Calculated properties

r2SCAN+rVV10 gives Pb2OS (space group P21/m) (remark: without LO-TO splitting) a highest phonon wavenumber at q = 0 (without LO–TO splitting) of 378 cm^-1.
DFT-r2SCAN gives Ba2SmTaO6 (space group C2/m, monoclinic) (remark: without LO-TO splitting) a highest phonon wavenumber at q = 0 (without LO–TO splitting) of 806 cm^-1.
r2SCAN+rVV10 predicts that Ca5MgP4 (space group Pm, monoclinic) (remark: without LO-TO splitting) has a highest phonon wavenumber at q = 0 (without LO–TO splitting) of 370 cm^-1.
DFT-r2SCAN predicts that SrZn2As2 (space group P-3m1, trigonal) (remark: without LO-TO splitting) has a highest phonon wavenumber at q = 0 (without LO–TO splitting) of 193 cm^-1.
DFT-r2SCAN gives CsBF4 (space group F-43m) (remark: without LO-TO splitting) a highest phonon wavenumber at q = 0 (without LO–TO splitting) of 1058 cm^-1.
r2SCAN+rVV10 predicts that CsAu3Se2 (space group P-3m1) (remark: without LO-TO splitting) has a highest phonon wavenumber at q = 0 (without LO–TO splitting) of 243 cm^-1.
r2SCAN+rVV10 predicts that Cs2NbSCl5 (space group I4mm) (remark: without LO-TO splitting) has a highest phonon wavenumber at q = 0 (without LO–TO splitting) of 491 cm^-1.
r2SCAN+rVV10 gives Tl2O (space group P-3m1, trigonal) (remark: without LO-TO splitting) a highest phonon wavenumber at q = 0 (without LO–TO splitting) of 315 cm^-1.
DFT-r2SCAN gives HoCu3Cl6 (space group P31m, trigonal) (remark: without LO-TO splitting) a highest phonon wavenumber at q = 0 (without LO–TO splitting) of 307 cm^-1.
DFT-r2SCAN predicts that CuAuS (space group Cmme) (remark: without LO-TO splitting) has a highest phonon wavenumber at q = 0 (without LO–TO splitting) of 451 cm^-1.
DFT-HSE06 predicts that NaAuO2 (space group C2/m, monoclinic) (remark: without LO-TO splitting) has a highest phonon wavenumber at q = 0 (without LO–TO splitting) of 604 cm^-1.
r2SCAN+D4 gives HgCN2 (space group P2_1/c, monoclinic) (remark: without LO-TO splitting) a highest phonon wavenumber at q = 0 (without LO–TO splitting) of 2113 cm^-1.